Task: estimate the r2SCAN+D3(BJ)-ATM result for CsVOBr₃Cl (P1, triclinic) (remark: doubtful: it includes the strain energy of another functional's geometry).
Answer: energy of mixing from CsVOCl4 and CsVOBr4 in the C2 structure -0.256 meV/atom

Q: What does GGA-PBEsol give for CsVOBr₂Cl₂ (C2, monoclinic) (remark: doubtful: the cell and its end members may not have kept one structure)?
A: The energy of mixing from CsVOCl4 and CsVOBr4 in the C2 structure is 0.263 meV/atom.